Calculations on Cs3GaO3 (C2/m) with GGA-PBEsol yield a mean first-shell distance ⟨R⟩ for the Cs site of 3.126 Å.